Relaxed structures from a DFT study of SnO2 (P42/mnm); rutile-type structure, in tension along [001]

They can include metastable forms, forms that only their symmetry keeps from distorting, and reference structures, such as a clean host or a free molecule. Many lattices were held, and may come from another functional.

The crystal (SnO2), relaxed in r2SCAN with its tensile strain held at 1% and its other strains free:
{"group": "P4_2/mnm", "cell": {"a": 4.746, "c": 3.235}, "sites": [["O", "4f", 0.1937, 0.8063, 0.5], ["Sn", "2a", 0, 0, 0]]}

The crystal (SnO2), relaxed in r2SCAN with its tensile strain held at 2.5% and its other strains free:
{"group": "P4_2/mnm", "cell": {"a": 4.72, "c": 3.283}, "sites": [["O", "4f", 0.1933, 0.8067, 0.5], ["Sn", "2a", 0, 0, 0]]}

The crystal (SnO2), relaxed in r2SCAN with its tensile strain held at 5% and its other strains free:
{"group": "P4_2/mnm", "cell": {"a": 4.681, "c": 3.363}, "sites": [["O", "4f", 0.1927, 0.8073, 0.5], ["Sn", "2a", 0, 0, 0]]}

The crystal (SnO2), relaxed in r2SCAN with its tensile strain held at 7.5% and its other strains free:
{"group": "P4_2/mnm", "cell": {"a": 4.643, "c": 3.443}, "sites": [["O", "4f", 0.1923, 0.8077, 0.5], ["Sn", "2a", 0, 0, 0]]}

The crystal (SnO2), relaxed in r2SCAN with its tensile strain held at 10% and its other strains free:
{"group": "P4_2/mnm", "cell": {"a": 4.607, "c": 3.523}, "sites": [["O", "4f", 0.1919, 0.8081, 0.5], ["Sn", "2a", 0, 0, 0]]}

The crystal (SnO2), relaxed in r2SCAN with its tensile strain held at 12.5% and its other strains free:
{"group": "P4_2/mnm", "cell": {"a": 4.573, "c": 3.603}, "sites": [["O", "4f", 0.1916, 0.8084, 0.5], ["Sn", "2a", 0, 0, 0]]}

The crystal (SnO2), relaxed in r2SCAN with its tensile strain held at 15% and its other strains free:
{"group": "P4_2/mnm", "cell": {"a": 4.543, "c": 3.683}, "sites": [["O", "4f", 0.1913, 0.8087, 0.5], ["Sn", "2a", 0, 0, 0]]}

The crystal (SnO2), relaxed in r2SCAN with its tensile strain held at 17.5% and its other strains free:
{"group": "P4_2/mnm", "cell": {"a": 4.513, "c": 3.763}, "sites": [["O", "4f", 0.1911, 0.8089, 0.5], ["Sn", "2a", 0, 0, 0]]}

The crystal (SnO2), relaxed in r2SCAN with its tensile strain held at 20% and its other strains free:
{"group": "P4_2/mnm", "cell": {"a": 4.488, "c": 3.843}, "sites": [["O", "4f", 0.1909, 0.8091, 0.5], ["Sn", "2a", 0, 0, 0]]}

The crystal (SnO2), relaxed in r2SCAN with its tensile strain held at 22.5% and its other strains free:
{"group": "P4_2/mnm", "cell": {"a": 4.461, "c": 3.923}, "sites": [["O", "4f", 0.1908, 0.8092, 0.5], ["Sn", "2a", 0, 0, 0]]}

The crystal (SnO2), relaxed in r2SCAN with its tensile strain held at 25% and its other strains free:
{"group": "P4_2/mnm", "cell": {"a": 4.441, "c": 4.003}, "sites": [["O", "4f", 0.1906, 0.8094, 0.5], ["Sn", "2a", 0, 0, 0]]}

The crystal (SnO2), relaxed in r2SCAN with its tensile strain held at 30% and its other strains free:
{"group": "P4_2/mnm", "cell": {"a": 4.398, "c": 4.163}, "sites": [["O", "4f", 0.1905, 0.8095, 0.5], ["Sn", "2a", 0, 0, 0]]}

The crystal (SnO2), relaxed in r2SCAN with its tensile strain held at 32.5% and its other strains free:
{"group": "P4_2/mnm", "cell": {"a": 4.38, "c": 4.243}, "sites": [["O", "4f", 0.1905, 0.8095, 0.5], ["Sn", "2a", 0, 0, 0]]}

The crystal (SnO2), relaxed in r2SCAN with its tensile strain held at 35% and its other strains free:
{"group": "P4_2/mnm", "cell": {"a": 4.365, "c": 4.323}, "sites": [["O", "4f", 0.1904, 0.8096, 0.5], ["Sn", "2a", 0, 0, 0]]}

The crystal (SnO2), relaxed in r2SCAN with its tensile strain held at 27.5% and its other strains free:
{"group": "P4_2/mnm", "cell": {"a": 4.417, "c": 4.083}, "sites": [["O", "4f", 0.1905, 0.8095, 0.5], ["Sn", "2a", 0, 0, 0]]}

The crystal (SnO2), relaxed in PBEsol with its tensile strain held at 1% and its other strains free:
{"group": "P4_2/mnm", "cell": {"a": 4.752, "c": 3.243}, "sites": [["O", "4f", 0.1934, 0.8066, 0.5], ["Sn", "2a", 0, 0, 0]]}

The crystal (SnO2), relaxed in PBEsol with its tensile strain held at 2.5% and its other strains free:
{"group": "P4_2/mnm", "cell": {"a": 4.726, "c": 3.292}, "sites": [["O", "4f", 0.1929, 0.8071, 0.5], ["Sn", "2a", 0, 0, 0]]}

The crystal (SnO2), relaxed in PBEsol with its tensile strain held at 5% and its other strains free:
{"group": "P4_2/mnm", "cell": {"a": 4.685, "c": 3.372}, "sites": [["O", "4f", 0.1923, 0.8077, 0.5], ["Sn", "2a", 0, 0, 0]]}

The crystal (SnO2), relaxed in PBEsol with its tensile strain held at 7.5% and its other strains free:
{"group": "P4_2/mnm", "cell": {"a": 4.646, "c": 3.452}, "sites": [["O", "4f", 0.1917, 0.8083, 0.5], ["Sn", "2a", 0, 0, 0]]}

The crystal (SnO2), relaxed in PBEsol with its tensile strain held at 10% and its other strains free:
{"group": "P4_2/mnm", "cell": {"a": 4.607, "c": 3.532}, "sites": [["O", "4f", 0.1912, 0.8088, 0.5], ["Sn", "2a", 0, 0, 0]]}

The crystal (SnO2), relaxed in PBEsol with its tensile strain held at 12.5% and its other strains free:
{"group": "P4_2/mnm", "cell": {"a": 4.573, "c": 3.613}, "sites": [["O", "4f", 0.1908, 0.8092, 0.5], ["Sn", "2a", 0, 0, 0]]}

The crystal (SnO2), relaxed in PBEsol with its tensile strain held at 15% and its other strains free:
{"group": "P4_2/mnm", "cell": {"a": 4.541, "c": 3.693}, "sites": [["O", "4f", 0.1904, 0.8096, 0.5], ["Sn", "2a", 0, 0, 0]]}

The crystal (SnO2), relaxed in PBEsol with its tensile strain held at 17.5% and its other strains free:
{"group": "P4_2/mnm", "cell": {"a": 4.51, "c": 3.773}, "sites": [["O", "4f", 0.19, 0.81, 0.5], ["Sn", "2a", 0, 0, 0]]}

The crystal (SnO2), relaxed in PBEsol with its tensile strain held at 20% and its other strains free:
{"group": "P4_2/mnm", "cell": {"a": 4.482, "c": 3.854}, "sites": [["O", "4f", 0.1897, 0.8103, 0.5], ["Sn", "2a", 0, 0, 0]]}

The crystal (SnO2), relaxed in PBEsol with its tensile strain held at 22.5% and its other strains free:
{"group": "P4_2/mnm", "cell": {"a": 4.456, "c": 3.934}, "sites": [["O", "4f", 0.1894, 0.8106, 0.5], ["Sn", "2a", 0, 0, 0]]}

The crystal (SnO2), relaxed in PBEsol with its tensile strain held at 25% and its other strains free:
{"group": "P4_2/mnm", "cell": {"a": 4.431, "c": 4.014}, "sites": [["O", "4f", 0.1891, 0.8109, 0.5], ["Sn", "2a", 0, 0, 0]]}

The crystal (SnO2), relaxed in PBEsol with its tensile strain held at 27.5% and its other strains free:
{"group": "P4_2/mnm", "cell": {"a": 4.409, "c": 4.094}, "sites": [["O", "4f", 0.1889, 0.8111, 0.5], ["Sn", "2a", 0, 0, 0]]}

The crystal (SnO2), relaxed in PBEsol with its tensile strain held at 32.5% and its other strains free:
{"group": "P4_2/mnm", "cell": {"a": 4.37, "c": 4.255}, "sites": [["O", "4f", 0.1885, 0.8115, 0.5], ["Sn", "2a", 0, 0, 0]]}

The crystal (SnO2), relaxed in PBEsol with its tensile strain held at 35% and its other strains free:
{"group": "P4_2/mnm", "cell": {"a": 4.35, "c": 4.335}, "sites": [["O", "4f", 0.1884, 0.8116, 0.5], ["Sn", "2a", 0, 0, 0]]}

The crystal (SnO2), relaxed in PBEsol with its tensile strain held at 37.5% and its other strains free:
{"group": "P4_2/mnm", "cell": {"a": 4.333, "c": 4.416}, "sites": [["O", "4f", 0.1883, 0.8117, 0.5], ["Sn", "2a", 0, 0, 0]]}

The crystal (SnO2), relaxed in PBEsol with its tensile strain held at 30% and its other strains free:
{"group": "P4_2/mnm", "cell": {"a": 4.387, "c": 4.175}, "sites": [["O", "4f", 0.1886, 0.8114, 0.5], ["Sn", "2a", 0, 0, 0]]}

The crystal (SnO2), relaxed in RPBE with its tensile strain held at 1% and its other strains free:
{"group": "P4_2/mnm", "cell": {"a": 4.858, "c": 3.283}, "sites": [["O", "4f", 0.1929, 0.8071, 0.5], ["Sn", "2a", 0, 0, 0]]}

The crystal (SnO2), relaxed in RPBE with its tensile strain held at 2.5% and its other strains free:
{"group": "P4_2/mnm", "cell": {"a": 4.831, "c": 3.332}, "sites": [["O", "4f", 0.1927, 0.8073, 0.5], ["Sn", "2a", 0, 0, 0]]}

The crystal (SnO2), relaxed in RPBE with its tensile strain held at 5% and its other strains free:
{"group": "P4_2/mnm", "cell": {"a": 4.79, "c": 3.413}, "sites": [["O", "4f", 0.1925, 0.8075, 0.5], ["Sn", "2a", 0, 0, 0]]}

The crystal (SnO2), relaxed in RPBE with its tensile strain held at 7.5% and its other strains free:
{"group": "P4_2/mnm", "cell": {"a": 4.75, "c": 3.495}, "sites": [["O", "4f", 0.1923, 0.8077, 0.5], ["Sn", "2a", 0, 0, 0]]}

The crystal (SnO2), relaxed in RPBE with its tensile strain held at 10% and its other strains free:
{"group": "P4_2/mnm", "cell": {"a": 4.714, "c": 3.576}, "sites": [["O", "4f", 0.1922, 0.8078, 0.5], ["Sn", "2a", 0, 0, 0]]}

The crystal (SnO2), relaxed in RPBE with its tensile strain held at 12.5% and its other strains free:
{"group": "P4_2/mnm", "cell": {"a": 4.681, "c": 3.657}, "sites": [["O", "4f", 0.1921, 0.8079, 0.5], ["Sn", "2a", 0, 0, 0]]}

The crystal (SnO2), relaxed in RPBE with its tensile strain held at 15% and its other strains free:
{"group": "P4_2/mnm", "cell": {"a": 4.648, "c": 3.739}, "sites": [["O", "4f", 0.1921, 0.8079, 0.5], ["Sn", "2a", 0, 0, 0]]}

The crystal (SnO2), relaxed in RPBE with its tensile strain held at 17.5% and its other strains free:
{"group": "P4_2/mnm", "cell": {"a": 4.62, "c": 3.82}, "sites": [["O", "4f", 0.192, 0.808, 0.5], ["Sn", "2a", 0, 0, 0]]}

The crystal (SnO2), relaxed in RPBE with its tensile strain held at 20% and its other strains free:
{"group": "P4_2/mnm", "cell": {"a": 4.593, "c": 3.901}, "sites": [["O", "4f", 0.192, 0.808, 0.5], ["Sn", "2a", 0, 0, 0]]}

The crystal (SnO2), relaxed in RPBE with its tensile strain held at 22.5% and its other strains free:
{"group": "P4_2/mnm", "cell": {"a": 4.568, "c": 3.982}, "sites": [["O", "4f", 0.1921, 0.8079, 0.5], ["Sn", "2a", 0, 0, 0]]}

The crystal (SnO2), relaxed in RPBE with its tensile strain held at 25% and its other strains free:
{"group": "P4_2/mnm", "cell": {"a": 4.545, "c": 4.064}, "sites": [["O", "4f", 0.1922, 0.8078, 0.5], ["Sn", "2a", 0, 0, 0]]}

The crystal (SnO2), relaxed in RPBE with its tensile strain held at 30% and its other strains free:
{"group": "P4_2/mnm", "cell": {"a": 4.507, "c": 4.226}, "sites": [["O", "4f", 0.1925, 0.8075, 0.5], ["Sn", "2a", 0, 0, 0]]}

The crystal (SnO2), relaxed in RPBE with its tensile strain held at 32.5% and its other strains free:
{"group": "P4_2/mnm", "cell": {"a": 4.49, "c": 4.307}, "sites": [["O", "4f", 0.1926, 0.8074, 0.5], ["Sn", "2a", 0, 0, 0]]}

The crystal (SnO2), relaxed in RPBE with its tensile strain held at 27.5% and its other strains free:
{"group": "P4_2/mnm", "cell": {"a": 4.524, "c": 4.145}, "sites": [["O", "4f", 0.1922, 0.8078, 0.5], ["Sn", "2a", 0, 0, 0]]}
